the reaction Ru(C6H6)(chd)* → Ru(cyclo[CCHCHCHCHCH])(chd)* + H* on Ru(10-15) precovered with 11.8 H per nm² (1.69 nm² cell, chd: 1,3-cyclohexadiene) was studied in r2SCAN+rVV10//rev-vdW-DF2 (remark: the same calculation in rev-vdW-DF2 missed its lab check on clean surfaces' barriers; an adsorbate's ring lies on the surface, and has nearly left its metal), where its Ea from the adsorbed reactant equals 0.91 eV.
the elementary step CH3CH2I* → CH2CH2I* + H* on Rh(111) precovered with 1.9 cyclopentadienyl groups per nm² (simulation cell of 1.57 nm² in the surface plane) was studied in RPBE//rev-vdW-DF2 (remark: only an estimate, as no saddle converged; further bonds break past the saddle; the reactant is unbound in this method, so this means little), where its Ea from the adsorbed reactant equals 1.09 eV.
Within optB88-vdW//rev-vdW-DF2, the reaction Ir(C2H4)2(acac)* → Ir(C2H4)(acac)* + C2H4* on Ir(211) precovered with 5.5 H per nm² (1.82 nm² cell, acac: acetylacetonate) (remark: the same calculation in rev-vdW-DF2 missed its lab check on clean surfaces' barriers; DFT didn't follow the whole path) is found to have an Ea from the adsorbed reactant of 0.18 eV and an apparent activation barrier, referenced to the gas-phase reactant of -1.80 eV.
the bond-breaking step NH3* → NH2* + hydrogen adatom on molybdenum (321) with a preadsorbed CH2CHCH2 density of 2.7 nm⁻² (simulation cell of 1.11 nm² in the surface plane) was studied in r2SCAN+rVV10//rev-vdW-DF2 (remark: the same calculation in rev-vdW-DF2 missed its lab check on clean surfaces' barriers), where its Ea from the adsorbed reactant equals 0.56 eV, its ETS − E(separately adsorbed products) equals 1.96 eV and its ETS(covered) − ETS(clean), both relative to the gas phase equals 0.35 eV.
Within rev-vdW-DF2, the reaction dmap* → CH3N(CH3)CH2C(CH3)O* + H* on Al/Cu-terminated θ-CuAl2(101) (dmap: 1-dimethylamino-2-propoxide) (remark: this method missed its lab check; the barrier may be too low, as DFT didn't follow the whole path) is found to have an Ea from the adsorbed reactant of 1.66 eV.
Within RPBE//rev-vdW-DF2, the reaction SiH3CH3* → CH3* + SiH3* on Si-terminated CoSi2(111) whose surface already holds 1.8 PF3 per nm² (simulation cell of 1.12 nm² in the surface plane) (remark: the reactant is unbound in this method, so this means little) is found to have an Ea from the adsorbed reactant of 1.91 eV.